Calculated properties

Compound & Symmetry & System & Method & Remark & Result \\
\hline
corundum-type In₂O₃ & - & applied [1-100]–[11-20] shear of +2.25% & BLYP & - & E(ε) − E(0) 1.270 meV/atom; tangential stress 1.286 GPa \\
C₁₀H₂₄Cu₂N₄O₈ & P-1 & under 2 GPa & HSE06+D3(BJ) & not the ground state & theoretical bandgap energy 3.35 eV \\